With a mean-field microkinetic model on optB88-vdW//rev-vdW-DF2 (worse than guessing on published processes), we obtain for the thermal Ru(chd)(CO)$_3$/O$_3$/H$_2$ ALD process for Ru on Ru(10$\bar{1}$5) (doses: 10 Pa for 2 s then 100 Pa for 10 s then 100 Pa for 10 s, with 5 s purges, chd: 1,3-cyclohexadiene) (remark: this model missed its lab check; every site acts as a step edge in the model; the precursor already loosens a ligand as it lands; the model has no sink for the precursor's carbon, so any that stays limits growth; saturation is unsure, as dense layers rebuild the surface; no growth of Ru; that may be false, as this functional puts deposition too far uphill; a gap in growth may be false, as a full layer can jam in the model) a net Ru growth per cycle at 100 °C of 0.018 atoms/nm².